{"formula": "SnBi₂Te₄", "case": "2D sheet, at the lattice parameters of GeBi₂Te₄", "xc": "PBEsol", "EA [eV]": 4.1}
{"formula": "ordered HfSe₁.₅S₀.₅", "case": "2D sheet, -1.6% uniaxial strain along the shortest lattice vector", "xc": "PBE0@PBE", "EA [eV]": 4.4}
{"formula": "Sb4Se5S", "case": "sheet", "xc": "r2SCAN", "EA [eV]": 4.6}
{"formula": "ordered W₀.₅Mo₀.₅S₂", "case": "2D sheet", "xc": "PBE", "EA [eV]": 4.1}
{"formula": "molybdic anhydride", "case": "2D sheet, biaxially strained in plane by -1.5%", "xc": "HSE06", "EA [eV]": 6.9}
{"formula": "GaSe", "case": "sheet", "xc": "r2SCAN", "EA [eV]": 3.6}
{"formula": "WSe2", "case": "sheet", "xc": "PBE", "EA [eV]": 3.5}
{"formula": "plumbous oxide", "case": "2D sheet, uniaxial strain of +1.2% in the sheet plane, transverse to the shortest primitive vector", "xc": "PBE", "EA [eV]": 2.0}